| crystal | case | functional | remark | Hf 4f core-level shift (CLS) referenced to the mean binding energy within the m-HfO2 in the absence of the defect [eV] |
|---|---|---|---|---|
| interface model of monoclinic HfO2(001) on a-SiO2 | Hf atom (bonded to 6 O at 2.04 to 2.17 Å; 2.1 Å from the defect's centre; 1.6 Å into the monoclinic HfO2 from the interface) at an O vacancy (charge +2; 3.4 Å into the monoclinic HfO2 from the interface) in a stack | HSE06 ΔSCF | atoms' shifts narrowly missed their lab check; one small model of the interface; atoms move off their sites; the defect has rebonded away from its first site; the frozen core made Hf's shifts 21% too large in test molecules | 1.06 |